Simulation summary

FeCoP [P-62m]
functional: r2SCAN
bulk modulus: 200 GPa